DFT results

With r2SCAN+rVV10, we obtain for Li₂MgUTe₄ (space group P2/m, monoclinic) a total magnetic moment per atom of 0.0 μ_B/atom. With r2SCAN+U, we obtain for CaMoO₃ (space group P2₁/c, monoclinic) an elastic modulus c11 of 359 GPa, an elastic modulus c12 of 91.3 GPa, an elastic modulus c13 of 98.4 GPa, an elastic modulus c22 of 258 GPa, an elastic modulus c23 of 161 GPa and an elastic modulus c33 of 300 GPa. Calculations on LaSe2 (space group Pma2) with r2SCAN+rVV10 yield a formation enthalpy of -2.0 eV atom⁻¹. Calculations on HfTa2Cr8Al (space group P3m1) with r²SCAN yield an unscreened plasma energy of the conduction electrons of 3.21 eV, a smallest principal value of unscreened ħω_p of 3.13 eV, a lowest bulk plasmon energy of 20.74 eV, a solar absorptance α_s (opaque) of 38 %, a visible light transmittance of a 10 nm film of 12 % and a hyperbolic bandwidth of 0.00 eV. Calculations on Ca2NiGa2 (space group C2/m) with r²SCAN yield an unscreened plasma energy of the conduction electrons of 3.33 eV, a smallest principal value of unscreened ħω_p of 1.95 eV, a lowest bulk plasmon energy of 12.52 eV, a negative of the ratio of the real to the imaginary part of the permittivity at 633 nm of 0.44, a solar absorptance α_s (opaque) of 38 % and a visible light transmittance of a 10 nm film of 33 %. Calculations on LiMg₄Ru₂H₁₃ (space group P6₃/mmc, hexagonal) with r²SCAN yield an elastic modulus c11 of 137 GPa, an elastic modulus c12 of 32.9 GPa, an elastic modulus c13 of 34.1 GPa, an elastic modulus c33 of 123 GPa and an elastic modulus c44 of 40.9 GPa. Calculations on HgCd4O5 (space group I4/m) with HSE06 yield a calculated VBM–CBM gap of 0.0 eV. Calculations on C₈H₁₄N₂O₉Sr (space group C2/c, monoclinic) with r2SCAN+rVV10 yield an elastic modulus c11 of 72.4 GPa, an elastic modulus c12 of 22.4 GPa, an elastic modulus c13 of 19.4 GPa, an elastic modulus c22 of 32.0 GPa, an elastic modulus c23 of 21.3 GPa and an elastic modulus c33 of 46.9 GPa. With r2SCAN + spin-orbit coupling, we obtain for C₂₀H₃₀N₂O₆P₂ (space group P-1, triclinic) an energy separation of the spin-split valence bands of 0.00 meV, a linear-in-k valence-band spin-splitting parameter of 0.00 eV Å, a spin splitting of the conduction band of 0.00 meV and a conduction-band spin-splitting coefficient α of 0.00 eV Å. Calculations on BiCrPaO₅ (space group C2/c, monoclinic) with r2SCAN+U yield a cell volume per atom of 16 Å^3/atom. With r2SCAN+rVV10, we obtain for Ba₂MgIn₂P₄ (space group C2/m, monoclinic) an electron mass parallel to the b-axis of 0.29 mₑ, an electron mass 28° off the ab-plane normal of 0.31 mₑ and a m_e* (7° from [10−1]) of 1.9 mₑ. With r²SCAN, we obtain for AgMn₃Cr₈S₁₆ (space group R3m, rhombohedral) a log-log slope of magnetic moment versus volume of 0.34 and a bulk modulus (K) of 90.2 GPa. With r²SCAN, we obtain for ordered Pd₈Sb₀.₅P₂.₅ (space group P-1, triclinic) a calculated band gap in the presence of spin-orbit coupling of 0.00 eV. With r²SCAN, we obtain for HfTa₂ (space group P6₃/mmc, hexagonal) a (ρλ)_max (worst transport axis) of 15.8 ×10⁻¹⁶ Ω m². Calculations on TiNi₁₅Al₄ (space group P4/mmm, tetragonal) with r²SCAN yield a Ti magnetic moment of -0.10 μB. Calculations on La3Ce2ThP6 (space group C2/m) with r2SCAN+rVV10 yield a formation enthalpy of -1.8 eV atom⁻¹.